Computed values

| crystal | symmetry | method | average distance from the Ag site to its 6 nearest neighbors [angstrom] |
|---|---|---|---|
| AgCo$_2$Li$_3$O$_6$ | C2/m | DFT-PBEsol | 2.282 |